DFT results

Sc2Co2N3Cl3 in P-6m2 | r2SCAN meta-GGA (remark: not the ground state) | mean density of states in a window of roughly ±0.2 eV centred on E<sub>F</sub>: 0.566 states/eV per atom | spin polarisation of the electronic states near the Fermi level: -71.41 % | largest single-site spin moment (m<sub>max</sub>): 2.406 Bohr magnetons
ZrTa3Si4 in Pmmm | LAK | mean density of states in a window of roughly ±0.2 eV centred on E<sub>F</sub>: 0.324 states/eV per atom
MnP-type NiSi in Pnma, -0.5% biaxial strain in the (100) plane | DFT-LDA | mean density of states in a window of roughly ±0.2 eV centred on E<sub>F</sub>: 0.252 states/eV per atom | strain energy: 0.588 meV per atom | average in-plane stress (tensile positive): -1.747 GPa
cubic GeRu<sub>3</sub> in Pm-3m | PW91 | mean density of states in a window of roughly ±0.2 eV centred on E<sub>F</sub>: 1.685 states/eV per atom | ⟨v<sub>F</sub>⟩: 2.535 10⁵ m/s | spin polarisation of the electronic states near the Fermi level: -6.41 %
AuCuSn2 in P-6m2, +1.6% biaxial strain in the (0001) plane, other dimensions held | RPBE | mean density of states in a window of roughly ±0.2 eV centred on E<sub>F</sub>: 0.365 states/eV per atom
hexagonal I<sub>2</sub>MoP<sub>2</sub>W in P-6m2 | DFT (PBEsol) | mean density of states in a window of roughly ±0.2 eV centred on E<sub>F</sub>: 0.615 states/eV per atom
rhombohedral Cu<sub>2</sub>Mg<sub>3</sub>O<sub>5</sub> in R-3m | DFT (PBEsol) | mean density of states in a window of roughly ±0.2 eV centred on E<sub>F</sub>: 0.701 states/eV per atom | spin polarisation of the electronic states near the Fermi level: -99.93 % | largest single-site spin moment (m<sub>max</sub>): 0.601 Bohr magnetons
tetragonal Co<sub>2</sub>Fe<sub>2</sub>N in P4/mmm, pressurized to 7.5 GPa | vdW-DF-C09 | mean density of states in a window of roughly ±0.2 eV centred on E<sub>F</sub>: 0.951 states/eV per atom | spin polarisation of the electronic states near the Fermi level: -27.12 % | largest single-site spin moment (m<sub>max</sub>): 2.224 Bohr magnetons
rhombohedral AlCo in R-3m | WC | mean density of states in a window of roughly ±0.2 eV centred on E<sub>F</sub>: 0.930 states/eV per atom | ⟨v<sub>F</sub>⟩: 3.306 10⁵ m/s | spin polarisation of the electronic states near the Fermi level: -33.92 % | largest single-site spin moment (m<sub>max</sub>): 0.670 Bohr magnetons | energy relative to the CsCl-type phase: 378.6 meV per atom
orthorhombic Hf<sub>2</sub>N<sub>5</sub>Ti<sub>3</sub> in Immm, +1.6% (001) biaxial strain | DFT (PBEsol) | mean density of states in a window of roughly ±0.2 eV centred on E<sub>F</sub>: 0.390 states/eV per atom | strain energy: 8.934 meV per atom | average in-plane stress (tensile positive): 8.521 GPa
HfPtS2Te2, sheet, -0.75% uniaxial strain along a shortest lattice vector | DFT (PBE) (remark: doubtful) | mean density of states in a window of roughly ±0.2 eV centred on E<sub>F</sub>: 0.262 states/eV per atom
hexagonal In<sub>2</sub>P<sub>2</sub>SbSc in P-6m2, same cell size and shape as ScIn<sub>2</sub>P<sub>2</sub>As | PBE+D3(BJ) | mean density of states in a window of roughly ±0.2 eV centred on E<sub>F</sub>: 0.478 states/eV per atom